Calculated properties

dicobalt hexacarbonyl tert-butylacetylene adsorbed on Si(100)-(2×1), with one H on each dimer atom, undissociated, 0.42 molecules/nm² by ωB97M-V//r2SCAN+rVV10 (remark: not checked against measurements) => Ead (negative values indicate attraction to the surface) -0.72 eV
a single Mo adatom on Cu(111) with Ti in a quarter of its top layer by r2SCAN+rVV10 (remark: the added element's arrangement is assumed) => shortest distance to an Ti atom at the most stable adsorption site 2.03 angstrom, adatom height at the lowest-energy site, relative to the outermost atom of the clean surface 1.63 angstrom, Bader charge in the ground-state adsorption site -0.02 e, unsigned Hirshfeld spin moment of the adatom in its ground-state adsorption site 0.00 μ_B